Calculated properties

formula	space group	system	theory	remark	result
ordered Ga0.875Al0.125As	F-43m	Ta interstitial (Ta_i), alloy with an ordered atomic arrangement	r²SCAN with HSE06 band edges	a lower state may be missing; such peaks were too low in GaN	peak emission energy Eem for hole capture at charge +1 (if radiative) 0.63 eV
cristobalite-like germanium diselenide	I-42d	Mn substituting for Ge (Mn_Ge)	r²SCAN+rVV10 with HSE06 band edges	such peaks were too low in GaN; this method missed its lab check on levels	peak emission energy Eem for hole capture at charge -2 (if radiative) 1.33 eV
dysprosium oxide	Ia-3	Ni interstitial (Ni_i)	r²SCAN with HSE06 band edges	a lower state may be missing; such peaks were too low in GaN	peak emission energy Eem for hole capture at charge +1 (if radiative) 1.14 eV
zirconium silicate	I41/amd	Ce substituting for Zr (Ce_Zr)	r²SCAN with HSE06 band edges	may be too deep; such peaks were too low in GaN; not checked against measurements	peak emission energy Eem for hole capture at charge -1 (if radiative) 3.22 eV
LiNbO3-type lithium tantalate	-	Pt interstitial (Pt_i)	r²SCAN with HSE06 band edges	a lower state may be missing; such peaks were too low in GaN	peak emission energy Eem for hole capture at charge 0 (if radiative) 1.67 eV
tetragonal germanium dioxide	-	Se substituting for O (Se_O)	r²SCAN with HSE06 band edges	such peaks were too low in GaN	PL peak position for radiative electron capture by the +1 charge state 1.02 eV
ordered In0.25Al0.75As	P-43m	Zr substituting for In (Zr_In), alloy with an ordered atomic arrangement	r²SCAN with HSE06 band edges + a polaron self-interaction correction	such peaks were too low in GaN; this method missed its lab check on levels	peak emission energy Eem for hole capture at charge 0 (if radiative) 1.30 eV
clausthalite (lead selenide)	-	W interstitial (W_i)	r²SCAN+rVV10 with HSE06 band edges	a lower state may be missing; such peaks were too low in GaN; this method missed its lab check on levels	peak emission energy Eem for hole capture at charge +3 (if radiative) 0.28 eV
1T-hafnium disulfide	-	Pt interstitial (Pt_i)	r²SCAN+rVV10 with HSE06 band edges	a lower state may be missing; such peaks were too low in GaN	PL peak position for radiative electron capture by the +2 charge state 0.70 eV
ordered In0.5Al0.5P	P-4m2	Pd substituting for In (Pd_In)	r²SCAN with HSE06 band edges	such peaks were too low in GaN	PL peak position for radiative electron capture by the 0 charge state 1.09 eV
zeta-niobium pentoxide	-	vanadium substituting for Nb	r²SCAN with HSE06 band edges	such peaks were too low in GaN; this method missed its lab check on levels	peak emission energy Eem for hole capture at charge -1 (if radiative) 2.12 eV
ordered ZnSe0.25S0.75	P-43m	N interstitial (N_i), alloy with an ordered atomic arrangement	r²SCAN with HSE06 band edges	a lower state may be missing; such peaks were too low in GaN	PL peak position for radiative electron capture by the +1 charge state 1.49 eV
gallium phosphide	-	Au substituting for Ga (Au_Ga)	r²SCAN with HSE06 band edges	such peaks were too low in GaN	peak emission energy Eem for hole capture at charge -2 (if radiative) 1.13 eV
Ge4Se3S	P-1	Mo on Ge's site, an ordered alloy, on the 2i site with 1 S + 2 Se neighbours at a mean 2.53 Å	r²SCAN+rVV10 with HSE06 band edges	such peaks were too low in GaN	PL peak position for radiative electron capture by the +1 charge state 0.53 eV
α-arsenic telluride	-	Pd substituting for As (Pd_As), at the 4i position with 6 Te nearest neighbours at 2.87 Å on average	r²SCAN+rVV10 with HSE06 band edges	such peaks were too low in GaN; this method missed its lab check on levels	peak emission energy Eem for hole capture at charge 0 (if radiative) 0.38 eV
ordered Ga0.125Al0.875N	Cm	Au substituting for Al (Au_Al), chemically ordered alloy, 2a site, 4 N neighbors, mean bond length 1.90 Å	r²SCAN with HSE06 band edges	such peaks were too low in GaN	peak emission energy Eem for hole capture at charge -2 (if radiative) 2.36 eV